Calculated properties

compound; symmetry; system; functional; remark; result
gallium zinc oxide (amorphous, 1 Ga per 5 Zn); -; "Ga atom (bonded to 4 O; to 5 O without the defect; 2.47 Å from the defect) at an O vacancy with one H 2.6 Å away (charge -1; as H on metal; the missing O was bonded to 1 Ga and 2 Zn; the metals nearest to the vacant site are Zn at 1.4 Å, Zn at 1.5 Å, Zn at 1.8 Å, Ga at 2.5 Å and Zn at 2.9 Å)"; r2SCAN; "such values missed their lab check; a learned potential made the glass; it may ionize in a larger cell; metals trap two of the electrons, and in HSE06 such forms are almost never as stable as charge +1"; "⁷¹Ga quadrupolar coupling constant C_Q 16.6 MHz; quadrupole asymmetry parameter η 0.57"
Al0.75Sc0.25N, layered hexagonal, buckling suppressed by constraint, cation-site dopants Zn (2.08%) and Hf (2.08%); -; unstressed, disorder represented by a single Al34Sc12HfZnN48 quasirandom cell; LDA; not checked against measurements; energy difference from the wurtzite phase, E − E_wurtzite 65.5 meV per formula unit
the aqueous cleavage of the Si-Si bond of SiF3-SiH2OH (a cluster model of silicon) by water; -; 3 further explicit waters, in pure water, associative path; ωB97M-V/C-PCM//B3LYP-D4; "this method missed its lab check; the change with temperature is unreliable"; "log10 of the pseudo-first-order Eyring rate constant per bond in s⁻¹ at 80 °C in pure water -1.5; log10 of the pseudo-first-order Eyring rate constant per bond in s⁻¹ at 160 °C in pure water -0.3"
Al4Sb3As; P-43m; zirconium on the aluminum site (Zr_Al), chemically ordered alloy; DD-RSH-CAM; -; "nearest-neighbour Zr–As distance, charge state +1 2.62 Å; displacement of Zr from the lattice site in charge state +1 0.13 Å"
AlN; -; silicon-silicon pair (Si_Al–Si_Al), charge 0, C1 but nearly Cs symmetry, local vibrational mode: the highest of 2, mainly a stretch of N-Si; RPBE at r2SCAN's lattice; may lie within the host's longitudinal optical band; ω_harm 894 cm-1
initially clean Mo(110) surface with S at a coverage of 3.6 × 10¹⁴ cm⁻²; -; recoil ejection of Mo from the surface, single MD trajectory, 8.081 eV outward normal recoil of Mo (10 Mo-Mo, 1 Mo-S surface bonds, depth 1.68 Å below the top atom), cell area 0.84 nm², 0 K; r2SCAN molecular dynamics; -; "potential energy gained by the system at time 135.73 fs 6.81 eV; potential energy gained by the system at time 173.95 fs 6.97 eV; potential energy gained by the system at time 216.42 fs 7.11 eV"
La2Si2O7 in non-crystalline form; -; one He atom, at one cell's bottleneck, in a ring of 3 La, 2 Si and 5 O atoms, centred 1.85 Å from the nearest atom of the undisturbed glass, closest contact He to O 2.20 Å; r2SCAN+rVV10; a learned potential made the glass; "hop length d over the migration barrier 2.9 Å; maximum net host-atom displacement Δr_max for the jump 0.3 Å; ΔE‡ for that one hop from the shallower to the deeper site (coarser settings) 0.05 eV; single-jump Ea from the more stable side (coarser settings) 0.56 eV"
anatase (TiO2); -; magnesium on the titanium site (Mg_Ti), spin magnetic moments of 1 and 0 μB in charge states +1 and 0, respectively; DD-r2SCAN; "the same atoms are lower as another defect; such values missed their lab check"; "effective vibrational quantum ħΩ at charge +1 along the generalized coordinate Q between charge states +1 and 0 39 meV; Franck–Condon shift dFC in charge state 0, from the geometry of charge state +1 1.57 eV; Huang-Rhys parameter for charge state 0, from the relaxed geometry of charge state +1 33; effective vibrational quantum ħΩ at charge 0 along the generalized coordinate Q between charge states +1 and 0 44 meV; free-to-bound emission linewidth at 0 K (electron capture in charge state +1) 0.64 eV"
outward diffusion of B at the Ru(10-11) surface; -; 1.5 B atoms/nm², from its most stable site up to 2.15 Å deep to that on the surface; r2SCAN+rVV10 + harmonic transition-state theory on rescaled rev-vdW-DF2 geometries and vibrations; "not checked against measurements; a host atom moved far off its site"; "log₁₀ rate constant (s⁻¹) at 200 °C 9.1; log₁₀ rate constant (s⁻¹) at 300 °C 9.8; log₁₀ rate constant (s⁻¹) at 400 °C 10.3"
isolated Pt adatom at the B-type step (triangular microfacet) on Al(111); -; -; r2SCAN+rVV10; "this method missed its lab check on metal adatoms; the adatom is metastable, as it's lower once it enters or rearranges the surface"; adatom binding energy at the foot of the step, relative to the free atom (negative if bound) -7.593 eV
clean Si(100)-p(2×2) buckled-dimer surface after addition of 5.1 Br atoms per nm²; -; recoil ejection of Br from the surface, outward normal impulse on an outermost bromine atom bound to 1 surface silicon atom, 1.18 nm² simulation cell at 0 K; r2SCAN molecular dynamics; "this method missed its lab check on differences between elements' cohesive energies; from the kinematics of one elastic head-on hit from behind, so not a sputtering threshold"; "minimum He ion energy needed to transfer the threshold recoil energy 26.3 eV; minimum Ne ion energy needed to transfer the threshold recoil energy 7.43 eV; minimum Ar ion energy needed to transfer the threshold recoil energy 5.38 eV; minimum Kr ion energy needed to transfer the threshold recoil energy 4.78 eV; minimum Xe ion energy needed to transfer the threshold recoil energy 5.08 eV; electron beam energy at the knock-on threshold 152 keV"
indium zinc oxide (amorphous, 2 In per 1 Zn); -; "O atom (neighbours Zn at 1.90 Å (which has 4 O), Zn at 1.93 Å (4 O), Zn at 1.97 Å (3 O), Zn at 1.98 Å (4 O); 2.95 Å from the defect) at interstitial H (charge -1; as H on metal; nearest metals Zn at 1.6 Å, Zn at 1.8 Å, Zn at 2.9 Å, In at 2.9 Å and In at 3.1 Å)"; HSE06 ΔSCF on r2SCAN geometries; "not checked against measurements; a learned potential made the glass; usually not the lowest form at this charge; without the cell's charged background, about 0.2 eV higher per unit of positive charge"; ΔEB(O 1s) with respect to the pristine-film O average 0.36 eV